Calculated properties

Compound & Space group & System & Functional & Remark & Result \\
\hline
lithium metathiogermanate & #44 & - & r²SCAN & - & hole conductivity effective mass (directional harmonic mean) 1.063 m_e; median energy of optical excitations 6.898 eV \\
silver aluminum telluride & #122 & - & mBJ & - & hole conductivity effective mass (directional harmonic mean) 0.458 m_e \\
Pb$_2$MgZnS$_4$ & #6 & in the Pb$_2$MgZnSe$_4$ lattice & WC & doubtful: a control may not isolate what it is meant to, or may not be quite as described & hole conductivity effective mass (directional harmonic mean) 1.294 m_e \\
Cu2CaGeS2Te2 & P1 & - & PBEsol & - & hole conductivity effective mass (directional harmonic mean) 0.330 m_e \\
Ca3Sc3Si2TaO14 & P321 & - & r²SCAN & doubtful & hole conductivity effective mass (directional harmonic mean) 3.997 m_e \\
In$_2$PbCl$_2$Br$_2$ & #12 & - & LDA & - & hole conductivity effective mass (directional harmonic mean) 0.654 m_e \\
Ag3InP2O8 & C2/m & - & AK13 & - & hole conductivity effective mass (directional harmonic mean) 2.971 m_e \\
B$_4$P$_3$As & #38 & - & r²SCAN & - & hole conductivity effective mass (directional harmonic mean) 0.256 m_e; shear modulus (VRH average) 164.0 GPa; isotropic Young's modulus in the Voigt–Reuss–Hill (VRH) scheme 368.5 GPa; Poisson's ratio (Hill) 0.123; theoretical Vickers hardness (H$_v$, empirical model) 24.77 GPa \\
InAlPAs & #156 & - & r²SCAN & - & hole conductivity effective mass (directional harmonic mean) 0.237 m_e; shear modulus (VRH average) 37.46 GPa; isotropic Young's modulus in the Voigt–Reuss–Hill (VRH) scheme 95.61 GPa; elastic stiffness c11 123.7 GPa; elastic stiffness c12 48.69 GPa \\
AuCN & P6mm & - & r²SCAN & doubtful & hole conductivity effective mass (directional harmonic mean) 2.206 m_e \\
Fr2AsOF5 & I4mm & - & r²SCAN & doubtful & hole conductivity effective mass (directional harmonic mean) 2.831 m_e \\
SrMg$_2$P$_2$ & #139 & - & TASK & - & hole conductivity effective mass (directional harmonic mean) 0.509 m_e \\
C6Cl2N2S4 & P21/c & at 6 GPa & LDA & doubtful: the gap is so narrow that the bands may be inverted & hole conductivity effective mass (directional harmonic mean) 1.093 m_e \\
Cs$_3$KAg$_2$As$_2$ & #6 & - & PBEsol & - & hole conductivity effective mass (directional harmonic mean) 1.665 m_e; shear modulus (VRH average) 7.76 GPa; isotropic Young's modulus in the Voigt–Reuss–Hill (VRH) scheme 20.49 GPa; Poisson's ratio (Hill) 0.320; polycrystalline longitudinal sound velocity 2.436 km/s \\
RbZn$_2$I$_5$ & #5 & - & r²SCAN & - & hole conductivity effective mass (directional harmonic mean) 1.069 m_e \\
C$_4$H$_6$N$_2$Se$_3$ & #14 & in the C$_4$H$_6$N$_2$S$_3$ lattice & r2SCAN+D4 & - & hole conductivity effective mass (directional harmonic mean) 2.571 m_e \\